Calculated properties

Calculations on HfTa2C2 (space group P63mc) with DFT (r2SCAN) yield an E_f of -0.8 eV/atom. Calculations on ordered BeSe₀.₇₅S₀.₂₅ (space group P6₃mc, no. 186) with hybrid DFT (HSE06) yield a total magnetic moment per atom of 0.0 μ_B/atom. With revTPSS, we obtain for a H interstitial (Hᵢ) in Ni₂GaSi₃ (space group Pn3̄m, no. 224) (remark: in a cell of 12 atoms) an interstitial hydrogen binding energy of -1.42 eV and a volume change on inserting one H atom of 3.6 Å^3. Calculations on Al₅O₈ (space group P6₃mc, no. 186) with DFT (r2SCAN) yield a volume of 9 Å³/atom. With hybrid DFT (HSE06), we obtain for LiCu₃SiSe₄ (space group Pnma, no. 62) a computed smallest valence-to-conduction band separation at the same k-point of 1.67 eV. Calculations on Lu₂BiO₃Cl₃ (space group P2₁/m, no. 11) (start: r²SCAN) with GW (G0W0 from r²SCAN) yield a computed band gap Eg of 6.2 eV. Calculations on the (110) surface of Mg₂RhAuSb₂ (space group I4̄2d, no. 122) with RPBE yield a hydrogen adsorption energy calculated with the RPBE functional of -0.22 eV. With hybrid DFT (HSE06), we obtain for Si₁₇O₆N₁₄ (space group P2₁, no. 4) a computed smallest valence-to-conduction band separation at the same k-point of 2.83 eV. Calculations on TaRe4N3 (space group P-6m2) with DFT (r2SCAN) yield a total magnetic moment per atom of 0.0 μ_B/atom. With hybrid DFT (HSE06), we obtain for Gd₃Be₂AlO₈ (space group P2₁/c, no. 14) a computed band gap Eg of 6.0 eV. Calculations on ordered Ge₀.₅Si₀.₅S₂ (space group I4̄, no. 82) with an optimally tuned hybrid (PBE-based) yield an optimally tuned αSR of 30.7 % and a spread of the WF selected for tuning of 1.90 Å². Calculations on SrZrTiO₅ (space group C2/c, no. 15) with hybrid DFT (HSE06) yield a computed band gap Eg of 5.3 eV. With HSE06+D3, we obtain for Ca₄Cd₅O₈(OH)F (space group P3̄m1, no. 164) an E_f of -2.1 eV/atom. Calculations on KBC₇ (space group P6̄m2, no. 187) with r²SCAN+rVV10 yield a calculated density of 1.91 g/cm³, an energy above the convex hull of competing phases of 9 meV/atom and a cohesive energy of 6.91 eV/atom. Calculations on Hf₃NbFe₄Sn₄ (space group P4̄3m, no. 215) with DFT (r2SCAN) (remark: with spin-orbit coupling) yield an energy above the convex hull of competing phases of 111 meV/atom. With DFT (r2SCAN), we obtain for Sc₃HfTaSnB₈Sb (space group P3m1, no. 156) an elastic shear modulus of 115 GPa and a modulus of elasticity of 271 GPa.